First-principles data

When NbTa4 [I4/mmm] (on the lattice of NbW4) is calculated with DFT (LDA), the density of states within about 0.2 eV of the Fermi energy is 1.236 states/eV per atom.
We ran MS-PBEl on Sc2ZrInO [P4/mmm] and found that its average volume per atom is 18 Å³ per atom.
We ran r2SCAN+rVV10 on Ti$_2$VMoN$_2$ [#44] (-3% [001] uniaxial strain) and found that its average volume per atom is 12 Å³ per atom.
When TaCu$_3$ [#187] is calculated with EAM (force field), the lowest optical-branch frequency at the BZ center (negative for an imaginary mode) is 50.03 cm⁻¹.
When Y$_3$InO$_6$ [#146] is calculated with DFT-HSE06, the E$_{form}$ is -3.2 eV per atom.
When Ti$_2$WCu [#123] is calculated with DFT-HSE06, the lowest optical-branch frequency at the BZ center (negative for an imaginary mode) is 139.5 cm⁻¹.
We ran DFT-r2SCAN on AgCu$_5$ [#155] (lattice parameters set to RhCu$_5$ values) and found that its room-temperature resistivity is 3 μΩ·cm.
We ran DFT-r2SCAN on CaMgSe$_2$ [#63] and found that its hole effective mass m$_h$* harmonically averaged over directions is 0.438 m0 and its largest normal-mode wavenumber at the simulation cell's Brillouin-zone center is 314.3 cm⁻¹.
When V$_4$InGeN$_2$ [#187] is calculated with PBEsol+DMFT, the largest lasting magnetic moment of any d shell in the paramagnetic regime is 0.314 μB, the largest instantaneous d-shell magnetic moment is 1.873 μB and the quasiparticle mass enhancement factor m*/m$_b$ is 1.340.
When Sc3AsS2Se4 [Cm] (+0.75% uniaxial strain along [010]) is calculated with r2SCAN+D3(BJ), the first-shell As bond distance (max.) is 2.526 Å and the mean strain normal to the load axis is -0.175 %.
When Co$_7$Cu [#225] is calculated with DFT-HSE06, the lowest optical-branch frequency at the BZ center (negative for an imaginary mode) is 114.3 cm⁻¹.
We ran DFT-HSE06 on NaAlPb2O6 [R3] (remark: doubtful) and found that its hole effective mass m$_h$* harmonically averaged over directions is 3.007 m0.